DFT results

Calculations on the (01-12) surface of ZnSnSbAs in R3m with r²SCAN+rVV10 yield a surface formation energy of 0.59 J m⁻². With r²SCAN+rVV10, we obtain for the (001) surface of AgCu2AsS4 in I-42m a surface formation energy of 0.53 J m⁻². With DFT (r2SCAN), we obtain for orthorhombic Sr9La6Al6Tc4O35(101) in Immm, no. 71 (remark: may be polar) a surface formation energy of 1.80 J m⁻². With DFT (r2SCAN), we obtain for 3C-silicon carbide(331) (remark: may be polar) a surface formation energy of 3.73 J m⁻². When SiC (hexagonal, P63mc) is measured, the mean surface energy is 3 J/m². With DFT (r2SCAN), we obtain for hexagonal TiTa2W2B4C3(20-25) in P-6m2, no. 187 a surface formation energy of 3.37 J m⁻². With DFT (r2SCAN), we obtain for rhombohedral CuSnCl3(01-12) in R3c, no. 161 a surface formation energy of 0.09 J m⁻². With DFT (r2SCAN), we obtain for trigonal Th2COSe(01-11) in P3m1, no. 156 (remark: may be polar) a surface formation energy of 0.98 J m⁻². Calculations on a (131) slab of orthorhombic rubidium fluoride (RbF) in Cmcm, no. 63 with DFT (r2SCAN) yield a surface formation energy of 0.22 J m⁻². With DFT-PBEsol, we obtain for orthorhombic Nb8V10Sn5SbH2(011) in Pmmm, no. 47 a surface formation energy of 1.96 J m⁻². With r²SCAN+rVV10, we obtain for the (110) surface of Sc2BeC2 in I4/mmm a surface formation energy of 1.42 J m⁻². Calculations on triclinic Na12Mg2W3O17(001) in P-1, no. 2 with r²SCAN+rVV10 yield a surface formation energy of 0.80 J m⁻². Calculations on CuAl2-type iron digermanide(110) with DFT-PBEsol yield a surface formation energy of 1.38 J m⁻². Calculations on rhombohedral Zr8MnRu3O2(20-25) in R-3m, no. 166 with DFT (r2SCAN) yield a surface formation energy of 2.00 J m⁻². Calculations on orthorhombic SiNCl(010) in Pca21, no. 29 with DFT (r2SCAN) yield a surface formation energy of 0.03 J m⁻². With DFT (r2SCAN), we obtain for the (10-10) surface of TcAlC2 in P63/mmc a surface formation energy of 2.84 J m⁻². With DFT (r2SCAN), we obtain for a (0001) slab of hexagonal barium hexagallate (BaGa12O19) in P63mc, no. 186 (remark: may be polar) a surface formation energy of 1.23 J m⁻². Calculations on orthorhombic Pt2In3Al2(121) in Immm, no. 71 with DFT (r2SCAN) yield a surface formation energy of 0.85 J m⁻². Calculations on chalcopyrite CuBS2(110) with DFT (r2SCAN) yield a surface formation energy of 0.36 J m⁻². Calculations on triclinic Be4Ni3Al5O16(120) in P-1, no. 2 with DFT (r2SCAN) yield a surface formation energy of 1.74 J m⁻². Calculations on tetragonal CaPd4Si2(221) in P42/mnm, no. 136 with DFT (r2SCAN) yield a surface formation energy of 1.35 J m⁻². With r²SCAN+U, we obtain for the (-111) surface of Mn5SiO12 in P-1 a surface formation energy of 1.31 J m⁻². With DFT-PBEsol, we obtain for rutile-type ruthenium(IV) oxide(210) a surface formation energy of 1.60 J m⁻². Calculations on tetragonal ordered CdTe0.5S0.5(001) in I-42d, no. 122 with r²SCAN+rVV10 yield a surface formation energy of 0.54 J m⁻². Calculations on rhombohedral Fe7CoRh6(10-10) in R-3, no. 148 with DFT (r2SCAN) yield a surface formation energy of 2.27 J m⁻². With DFT (r2SCAN), we obtain for the (20-21) surface of Zn2AuInO4 in P-6m2 a surface formation energy of 1.16 J m⁻². With DFT (r2SCAN), we obtain for the (110) surface of chalcopyrite CdSiAs2 in I-42d a surface formation energy of 0.62 J m⁻². Calculations on rhombohedral AlVO3(10-14) in R-3, no. 148 with DFT (r2SCAN) yield a surface formation energy of 1.66 J m⁻². With DFT (r2SCAN), we obtain for orthorhombic Ti4CrMnInSb(001) in Pmm2, no. 25 a surface formation energy of 1.37 J m⁻². With r²SCAN+rVV10, we obtain for tetragonal Cu2GeSb2S6(100) in P-42c, no. 112 a surface formation energy of 0.41 J m⁻². Calculations on tetragonal RuSb2O6(101) in P42/mnm, no. 136 with DFT (r2SCAN) yield a surface formation energy of 0.54 J m⁻². With DFT (r2SCAN), we obtain for the (112) surface of MgAu in P42/mmc a surface formation energy of 0.88 J m⁻². Calculations on monoclinic NaNi4O8(10-1) in C2/m, no. 12 with DFT (r2SCAN) yield a surface formation energy of 0.75 J m⁻².